Calculated properties

At the r2SCAN level, HfFe3 (P63/mmc) shows a G of 91 GPa and a Young's modulus E of 230 GPa. According to r2SCAN+rVV10, InSI (R3m) has a calculated smallest valence-to-conduction band separation at the same k-point of 1.97 eV. Measurements on Y3Al5O12 (Ia-3d) find an optical gap of 6.4 eV (garnet, single crystal). According to HSE06, YAG (Y<sub>3</sub>Al<sub>5</sub>O<sub>12</sub>) has a calculated smallest valence-to-conduction band separation at the same k-point of 6.26 eV. According to r2SCAN, ZrNbCN (P63mc) has an E<sub>f</sub> of -1.28 eV atom⁻¹. According to r2SCAN, FeAl<sub>3</sub>N<sub>4</sub> (iron aluminum nitride) (P6<sub>3</sub>mc) has an E<sub>f</sub> of -1.19 eV atom⁻¹. At the r2SCAN+rVV10 level, CsSiCl<sub>3</sub> (R3m) shows a G of 5 GPa and a Young's modulus E of 13 GPa. According to r2SCAN, the Ag-In-Ga compound Ag<sub>3</sub>In<sub>8</sub>Ga (C2) has a net magnetization of 0.00 Bohr magnetons per atom. At the r2SCAN level, the (112) surface of Nb-W compound Nb<sub>3</sub>W (P4/mmm) shows a surface energy σ of 2.70 J/m^2. According to r2SCAN, the (10-1) surface of KNa<sub>2</sub>Pb<sub>3</sub>Mg<sub>3</sub>In<sub>3</sub>Se<sub>12</sub> (P2/m) has a surface energy σ of 0.31 J/m^2. At the r2SCAN level, BaEuF<sub>4</sub> (barium europium fluoride) (I4<sub>1</sub>/amd) shows an average volume per atom of 18.0 Å^3/atom. At the r2SCAN+U level, MnAl<sub>2</sub>GeO<sub>6</sub> (R3) shows a calculated electronic band gap of 2.86 eV. At the r2SCAN level, the (110) surface of Y<sub>6</sub>Al<sub>2</sub>C (yttrium aluminum carbide) (Fm-3m) shows a surface energy σ of 1.29 J/m^2. At the r2SCAN level, Sr<sub>3</sub>Pb<sub>2</sub>Ti<sub>6</sub>SnO<sub>18</sub> (Amm2) shows an average volume per atom of 13.0 Å^3/atom. According to r2SCAN, Co<sub>2</sub>Si<sub>3</sub>P (P-4m2) has an average volume per atom of 12.4 Å^3/atom. At the r2SCAN+rVV10 level, the (010) surface of PoSe<sub>3</sub> (Cmcm) shows an ionization potential (IP) of 4.65 eV. At the r2SCAN level, the (116) surface of TaNbNi6 (P4/mmm) (no spin) shows a surface energy σ of 2.85 J/m^2. At the r2SCAN level, Pd4Pt2B (Fddd) shows a transport spin polarisation P<sub>t</sub> (negative for minority spin) of 0.00 %, a minimum plasma frequency over all directions of 4.95 eV, a maximum plasma frequency over all directions of 5.13 eV, an electron mean free path–resistivity product λρ_0 of 9.7 10⁻¹⁶ Ω m², a resistivity × electron MFP, best axis of 9.2 10⁻¹⁶ Ω m² and a ρλ along the worst axis of 10.0 10⁻¹⁶ Ω m². At the an optimally tuned hybrid (PBE-based, with a spin-orbit correction) level, BiS<sub>2</sub> (bismuth sulfide) (C2/m) shows a calculated difference between the minimum direct gap and the fundamental gap with the optimally tuned hybrid functional of 0.06 eV. At the Meep, on r2SCAN with the gap of HSE06 level, Ba<sub>2</sub>RuH<sub>6</sub> (barium ruthenium hydride) (Fm-3m) shows a 193 nm extinction ratio as a wire-grid polarizer of 39.0 dB and an optical transmission through the wire-grid polarizer (WGP) at 193 nm of 25 %. At the r2SCAN level, BaMo<sub>4</sub>N<sub>5</sub> (barium molybdenum nitride) (P4/mmm) shows an E<sub>f</sub> of -0.54 eV atom⁻¹. At the HSE06 level, CuNi<sub>3</sub>O<sub>4</sub> (copper nickel oxide) (P4<sub>1</sub>22) shows a position of the strongest IR peak (HSE06) of 405 1/cm, an integrated molar absorption coefficient of the strongest IR line at the HSE06 level of 1921 km/mol per formula unit, a total IR intensity per unit volume (HSE06) of 61.88 km/mol per Å³, a HSE06 IR intensity ratio I<sub>max</sub>/ΣI of 42 % and a HSE06 maximum zone-center phonon frequency without the non-analytical term correction of 573 1/cm. According to r2SCAN, the (102) surface of Be<sub>2</sub>PoTe (I-42d) has a surface energy σ of 0.39 J/m^2. At the r2SCAN+rVV10 level, HgTiSe<sub>2</sub> (mercury titanium selenide) (P-3m1) shows a G of 9 GPa and a Young's modulus E of 25 GPa. According to r2SCAN, NiGeO<sub>3</sub> (R-3) has a bulk modulus B of 218 GPa. According to r2SCAN+U, CuZnTiO<sub>4</sub> (copper zinc titanium oxide) (Imma) (remark: without LO-TO splitting) has an ω<sub>max</sub>(Γ) of 694 1/cm. At the r2SCAN+rVV10 level, Li<sub>4</sub>In<sub>7</sub>AlGe<sub>4</sub>Sb<sub>4</sub> (R3m) shows a density of 5.27 g/cm^3 and a cohesive energy of 3.07 eV atom⁻¹. According to r2SCAN+U, the (11-3) surface of MnRh<sub>2</sub>O<sub>4</sub> (manganese rhodium oxide) (P2/m) has a surface energy σ of 1.16 J/m^2. According to r2SCAN+D4, Cu4Zn3As2 (I4/mmm) has a density of 7.89 g/cm^3, an energy relative to competing phases of 151 meV atom⁻¹ and a DOS(E<sub>F</sub>) of 0.26 per eV per atom. According to r2SCAN, Li<sub>2</sub>BeGeS<sub>4</sub> (I-42m) has a bulk modulus B of 55 GPa. At the r2SCAN+U level, Cu<sub>3</sub>O<sub>4</sub> (copper oxide) (P4/mnc) shows an average volume per atom of 11.3 Å^3/atom. At the r2SCAN level, the (001) surface of Re-Al compound ReAl<sub>2</sub> (I4/mmm) shows a vacuum work function of 3.42 eV. At the r2SCAN+U level, the (11-23) surface of rhombohedral FeF<sub>3</sub> shows a surface energy σ of 0.78 J/m^2.